Al3CuNiPt (space group P3m1, no. 156), neutral platinum vacancy (V_Pt), 36 atoms per supercell, pure elements as reference by DFT (LDA) (remark: doubtful: it includes the strain energy of another functional's geometry) => energy of formation 2.47 eV
AlZn4Sr2Ge3 (space group P-4m2, no. 115), neutral zinc vacancy (V_Zn) (site 1 of 3), 30 atoms per supercell, pure elements as reference by hybrid DFT (HSE06) (remark: doubtful: it includes the strain energy of another functional's geometry) => energy of formation 1.17 eV
RbAmCO5 (space group P63/mmc), neutral O vacancy (3-fold site), 48-atom cell, from the pure elements by N12 (remark: doubtful: it includes the strain energy of another functional's geometry) => energy of formation 4.50 eV
InZn3Pd4La2 (space group P-4m2, no. 115), neutral lanthanum-on-palladium antisite (La_Pd) (site 1 of 3), 30 atoms per supercell, pure elements as reference by PET-MAD-S 1.6 (machine-learned potential) => energy of formation 2.35 eV
AgPt6Hf (space group P4/mmm, no. 123), neutral silver-on-hafnium antisite (Ag_Hf), 32 atoms per supercell, pure elements as reference by PET-OMat-S (machine-learned potential) => energy of formation 4.80 eV
Sn3Ge2Se10 (space group P-1), neutral Sn interstitial, 30-atom cell, from the pure elements by rVV10 => energy of formation -0.65 eV
TiTaMoRu (space group F-43m), neutral Ta-on-Ti antisite, 32-atom cell, from the pure elements by PBEsol+SOC => energy of formation 0.08 eV
ordered Sc0.375In0.125Al0.5N (space group Pm, no. 6), neutral nitrogen vacancy (V_N) (site 2 of 8), 48 atoms per supercell, pure elements as reference by DFT (LDA) (remark: doubtful: it includes the strain energy of another functional's geometry) => energy of formation 5.03 eV
AuCsTe2Se (space group C2/c, no. 15), neutral tellurium vacancy (V_Te), 40 atoms per supercell, pure elements as reference by DFT (r2SCAN) => energy of formation 0.40 eV
CuAgS6 (space group P-1, no. 2), neutral silver-on-copper antisite (Ag_Cu), 32 atoms per supercell, pure elements as reference by HSE06+D3(BJ) (remark: doubtful: it includes the strain energy of another functional's geometry) => energy of formation 0.37 eV
WZnF6 (space group R-3, no. 148), neutral tungsten vacancy (V_W), 32 atoms per supercell, pure elements as reference by DFT (r2SCAN) (remark: doubtful) => energy of formation 1.50 eV
Mo6BaTe8 (space group R-3, no. 148), neutral molybdenum-on-tellurium antisite (Mo_Te) (3-fold site), 30 atoms per supercell, pure elements as reference by DFT (r2SCAN) => energy of formation 3.79 eV